compound; symmetry; functional; result
MnV₃Se₆; R3, no. 146; DFT-HSE06; theoretical band gap 0.0 eV
K4Y3MnTe8; R-3m; r2SCAN+rVV10; "magnetisation 0.086 T; spin polarisation at Fermi level 85 %"
Zr₃SnO; Cmcm, no. 63; DFT-r2SCAN; "mean Bader basin volume (Zr) 17.1 Å³; mean Bader basin volume (Sn) 28.8 Å³; mean Bader basin volume (O) 11.1 Å³"
WCr; Pm3̄m, no. 221; r2SCAN + spin-orbit coupling; orbital moments (spins along a, W) -0.008 μB
Fe₄Rh₂Pd₅; C2/m, no. 12; DFT-r2SCAN; energy of formation -0.1 eV/atom
Pr₂₁Fe₈C₁₂Bi₇; Fm3̄m, no. 225; DFT-r2SCAN; "mean Bader basin volume (Pr) 23.2 Å³; mean Bader basin volume (Fe) 14.0 Å³; mean Bader basin volume (C) 15.1 Å³; mean Bader basin volume (Bi) 46.4 Å³"
CoNiRh₄; C2/m, no. 12; DFT-r2SCAN; "plasma frequency 3.23 eV; rms Fermi velocity 2.00 ×10⁵ m/s; resistivity times mean free path 10.8 ×10⁻¹⁶ Ω m²; lowest plasma frequency 2.19 eV; highest plasma frequency 4.19 eV; resistivity times mean free path along best axis 6.95 ×10⁻¹⁶ Ω m²"
Dy₂Rh₃Si₅; C2/c, no. 15; DFT-r2SCAN; "elastic constant (C44) 81.9 GPa; elastic constant (C55) 75.9 GPa; elastic constant (C66) 94.7 GPa; elastic constant (C15) 13.6 GPa; elastic constant (C25) 1.0 GPa; elastic constant (C35) 0.0 GPa"
HfNi₁₅Al₄; P4/mmm, no. 123; DFT-r2SCAN; "mean Bader basin volume (Hf) 11.6 Å³; mean Bader basin volume (Ni) 12.9 Å³; mean Bader basin volume (Al) 5.1 Å³"
RbNa2As; Pmmn; r2SCAN + spin-orbit coupling; r2SCAN gap with the coupling 0.48 eV
MgBeTe₂; I4̄2d, no. 122; r2SCAN+rVV10; "hole mass (in the ab plane) 0.67 m_e; hole mass (along c) 0.61 m_e"
Sr8CuN2; C2/m; r2SCAN+rVV10; energy of formation -0.3 eV/atom
TbGa₃; P6₃/mmc, no. 194; DFT-r2SCAN; "nearest neighbours (Ga–Ga) 2.73 Å; nearest neighbours (Tb–Ga) 3.04 Å"
SrAuIn; Pnma, no. 62; DFT-r2SCAN; "elastic constant (C11) 83.7 GPa; elastic constant (C12) 27.3 GPa; elastic constant (C13) 42.5 GPa; elastic constant (C22) 93.6 GPa; elastic constant (C23) 53.4 GPa; elastic constant (C33) 74.7 GPa"
BaNiZnGa2; P4/mmm; DFT-r2SCAN; resistivity times mean free path along worst axis 33.9 ×10⁻¹⁶ Ω m²
SrNiCu; P6̄m2, no. 187; DFT-r2SCAN; "unscreened plasma energy of free electrons 4.32 eV; least unscreened plasma energy over polarisations 3.35 eV; lowest plasmon 7.35 eV; sunlight absorbed by an opaque piece 48 %; daylight through a 10 nm film 27 %; width of hyperbolic range 0.00 eV"
Dy2B4O9; P-1; DFT-r2SCAN; "elastic constant (C45) -10.8 GPa; elastic constant (C46) -3.1 GPa; elastic constant (C56) -31.1 GPa"
LaMg₁₀Pd₂; Fmmm, no. 69; DFT-r2SCAN; "shear modulus 24.0 GPa; Young's modulus 61.8 GPa; Poisson ratio 0.29; density 3.47 g/cm³; hydrostatic bulk modulus 48.9 GPa; universal anisotropy index 1.7"
Ca₃Pt₂P₃; Cmcm, no. 63; DFT-r2SCAN; "mean Bader charge (Ca) 1.44 e; mean Bader charge (Pt) -0.99 e; mean Bader charge (P) -0.77 e"
Zr2Tc; Cmcm; DFT-r2SCAN; "electrons per atom (filled shells, Zr 4d) 3.0; band centre from the Fermi level (filled shells, Zr 4d) -1.80 eV; electrons per atom (filled shells, Tc 4d) 6.3; band centre from the Fermi level (filled shells, Tc 4d) -1.85 eV"
Ti₂VC₂; C2/m, no. 12; DFT-r2SCAN; "mean Bader basin volume (Ti) 9.5 Å³; mean Bader basin volume (V) 13.3 Å³; mean Bader basin volume (C) 12.7 Å³"
Ti2Ta5; I4/mmm; DFT-r2SCAN; "elastic constant (C11) 221 GPa; elastic constant (C12) 132 GPa; elastic constant (C13) 135 GPa; elastic constant (C33) 211 GPa; elastic constant (C44) 54.3 GPa; elastic constant (C66) 62.2 GPa"
Sr₂PuCl₈; C2/m, no. 12; r2SCAN+rVV10 shifted to the HSE06 gap; "refractive index at long wavelengths 1.79; electronic permittivity 3.21; refractive index at 589 nm 1.85; birefringence at long wavelengths 0.105; birefringence at 589 nm 0.138; onset of direct absorption at 1 per μm 2.87 eV"
SrCaGe; P-62m; DFT-r2SCAN; "mean Bader basin volume (Sr) 22.8 Å³; mean Bader basin volume (Ca) 17.0 Å³; mean Bader basin volume (Ge) 52.1 Å³"